Crystal; Symmetry; Method; Longest distance from Pt to its first shell of neighbours [Å]
Fe₃CoPt₄Ni₄; Pmm2; DFT-PBEsol; 2.643